[DFT (PBE)] Cs6BiSb in P4/mmm: mass density = 4.463 g/cc, average nearest-neighbor distance ⟨dNN⟩ = 4.076 Å, mean Sb–neighbor distance (8 nearest neighbors) = 4.068 Å, mean Bi–neighbor distance (8 nearest neighbors) = 4.102 Å
[DFT (r2SCAN)] SrGaGe in P-6m2: mass density = 5.131 g/cc, average nearest-neighbor distance ⟨dNN⟩ = 2.780 Å
[DFT (PBEsol)] ScInGaAlSe6 in R3: mass density = 5.352 g/cc, average nearest-neighbor distance ⟨dNN⟩ = 2.581 Å, unit-cell parameter a = 6.643 Å, lattice parameter c = 17.79 Å, mean In–neighbor distance (6 nearest neighbors) = 2.764 Å, mean Sc–neighbor distance (6 nearest neighbors) = 2.668 Å
[DFT (LDA)] InGa2AlO6 in R3: mass density = 6.362 g/cc, average nearest-neighbor distance ⟨dNN⟩ = 1.919 Å, unit-cell parameter a = 5.029 Å, lattice parameter c = 13.49 Å, mean In–neighbor distance (6 nearest neighbors) = 2.149 Å, mean Ga–neighbor distance (6 nearest neighbors) = 2.001 Å
[DFT (PBEsol)] Ga6As3PN2 in P1: mass density = 5.493 g/cc, average nearest-neighbor distance ⟨dNN⟩ = 2.121 Å, unit-cell parameter a = 6.017 Å, b lattice parameter = 6.359 Å, lattice parameter c = 6.393 Å, mean P–neighbor distance (4 nearest neighbors) = 2.366 Å
[DFT (PBEsol)] Al3InB2N6 in P1: mass density = 4.465 g/cc, average nearest-neighbor distance ⟨dNN⟩ = 1.712 Å, unit-cell parameter a = 4.761 Å, b lattice parameter = 5.201 Å, lattice parameter c = 5.216 Å, mean In–neighbor distance (4 nearest neighbors) = 2.136 Å
[DFT (PBEsol)] Sc2Hf2CuAg3 in I4mm: mass density = 9.360 g/cc, average nearest-neighbor distance ⟨dNN⟩ = 2.845 Å, unit-cell parameter a = 4.599 Å, lattice parameter c = 13.99 Å, mean Cu–neighbor distance (14 nearest neighbors) = 3.059 Å, mean Ag–neighbor distance (14 nearest neighbors) = 3.087 Å
[DFT (PBEsol)] Sr2TaTiO6 in Fm-3m: mass density = 6.667 g/cc, average nearest-neighbor distance ⟨dNN⟩ = 2.141 Å, unit-cell parameter a = 7.928 Å, mean Ti–neighbor distance (6 nearest neighbors) = 1.973 Å, mean Ta–neighbor distance (6 nearest neighbors) = 1.991 Å
[DFT (PBEsol)] Si3C in P-4m2: mass density = 2.744 g/cc, average nearest-neighbor distance ⟨dNN⟩ = 2.051 Å, mean C–neighbor distance (4 nearest neighbors) = 1.977 Å, mean Si–neighbor distance (4 nearest neighbors) = 2.175 Å
[DFT (PBEsol)] Mg4S3Te in Pm: mass density = 2.685 g/cc, average nearest-neighbor distance ⟨dNN⟩ = 2.487 Å, unit-cell parameter a = 9.665 Å, b lattice parameter = 4.171 Å, lattice parameter c = 9.871 Å, β angle of the conventional unit cell = 93.89 degrees
[DFT (PBEsol)] MgZnScAl3O8 in R3m: mass density = 4.044 g/cc, average nearest-neighbor distance ⟨dNN⟩ = 1.940 Å, unit-cell parameter a = 5.784 Å, lattice parameter c = 14.61 Å, mean Al–neighbor distance (6 nearest neighbors) = 1.934 Å, mean Sc–neighbor distance (6 nearest neighbors) = 2.068 Å
[DFT (PBEsol)] MgCdZn2Se3S in Cm: mass density = 4.677 g/cc, average nearest-neighbor distance ⟨dNN⟩ = 2.425 Å, unit-cell parameter a = 15.01 Å, b lattice parameter = 4.060 Å, lattice parameter c = 7.063 Å, β angle of the conventional unit cell = 117.7 degrees
[DFT (r2SCAN)] SnGeSb2SeTe4 in Cm: mass density = 5.839 g/cc, average nearest-neighbor distance ⟨dNN⟩ = 2.819 Å, unit-cell parameter a = 13.69 Å, b lattice parameter = 6.120 Å, lattice parameter c = 9.736 Å, β angle of the conventional unit cell = 134.4 degrees
[DFT (PBEsol)] YFeNi3Pt in P-6m2: mass density = 9.968 g/cc, average nearest-neighbor distance ⟨dNN⟩ = 2.504 Å, unit-cell parameter a = 4.952 Å, lattice parameter c = 4.047 Å, mean Ni–neighbor distance (6 nearest neighbors) = 2.453 Å, mean Pt–neighbor distance (6 nearest neighbors) = 2.502 Å
[DFT (r2SCAN)] Pb9Cd3Se4S2Te6 in C2/m: mass density = 7.743 g/cc, average nearest-neighbor distance ⟨dNN⟩ = 3.037 Å, unit-cell parameter a = 7.617 Å, b lattice parameter = 13.19 Å, lattice parameter c = 14.51 Å, β angle of the conventional unit cell = 100.1 degrees
[PBE+D3(BJ)] Bi2InSbS2Te4 in Pm: mass density = 6.934 g/cc, average nearest-neighbor distance ⟨dNN⟩ = 2.881 Å, unit-cell parameter a = 7.290 Å, b lattice parameter = 4.175 Å, lattice parameter c = 9.969 Å, β angle of the conventional unit cell = 104.0 degrees
[DFT (PBEsol)] La4S3OTe2 in C222: mass density = 5.579 g/cc, average nearest-neighbor distance ⟨dNN⟩ = 2.758 Å, unit-cell parameter a = 6.294 Å, b lattice parameter = 13.74 Å, lattice parameter c = 6.352 Å, mean O–neighbor distance (4 nearest neighbors) = 2.465 Å
[DFT (PBEsol)] LaBi3Sc2Al2O12 in P-4: mass density = 7.779 g/cc, average nearest-neighbor distance ⟨dNN⟩ = 2.021 Å, unit-cell parameter a = 5.475 Å, lattice parameter c = 7.847 Å, mean La–neighbor distance (8 nearest neighbors) = 2.598 Å, mean Bi–neighbor distance (8 nearest neighbors) = 2.592 Å
[DFT (PBE)] Al2In4N3P3 in Cm: mass density = 4.764 g/cc, average nearest-neighbor distance ⟨dNN⟩ = 2.144 Å, unit-cell parameter a = 6.478 Å, b lattice parameter = 11.22 Å, lattice parameter c = 6.214 Å, β angle of the conventional unit cell = 90.09 degrees
[DFT (PBEsol)] GaLu2InO6 in R3: mass density = 8.646 g/cc, average nearest-neighbor distance ⟨dNN⟩ = 2.059 Å, unit-cell parameter a = 5.423 Å, lattice parameter c = 14.26 Å, mean In–neighbor distance (6 nearest neighbors) = 2.196 Å, mean Lu–neighbor distance (6 nearest neighbors) = 2.207 Å
[DFT (r2SCAN)] K6Au2Si3Ge5 in Pm: mass density = 3.735 g/cc, average nearest-neighbor distance ⟨dNN⟩ = 2.792 Å, unit-cell parameter a = 6.021 Å, b lattice parameter = 11.89 Å, lattice parameter c = 6.681 Å, β angle of the conventional unit cell = 90.04 degrees
[DFT (PBEsol)] Sn3GeO8 in I-42m: mass density = 7.110 g/cc, average nearest-neighbor distance ⟨dNN⟩ = 1.941 Å, unit-cell parameter a = 4.950 Å, lattice parameter c = 10.61 Å, mean Sn–neighbor distance (4 nearest neighbors) = 2.066 Å
[DFT (PBE)] rhombohedral LaAlO3 in R-3c: mass density = 6.373 g/cc, average nearest-neighbor distance ⟨dNN⟩ = 2.036 Å, unit-cell parameter a = 5.411 Å, lattice parameter c = 13.19 Å, mean Al–neighbor distance (6 nearest neighbors) = 1.922 Å [expt.: density 6.51 g/cm³ (rhombohedral perovskite), a = 3.778 Å (perovskite, pseudocubic one-formula cell)]
[DFT (PBEsol)] Ca6Ag6As5P in P-6: mass density = 5.855 g/cc, average nearest-neighbor distance ⟨dNN⟩ = 2.773 Å, unit-cell parameter a = 7.073 Å, lattice parameter c = 8.465 Å, mean P–neighbor distance (9 nearest neighbors) = 2.865 Å, mean As–neighbor distance (9 nearest neighbors) = 2.875 Å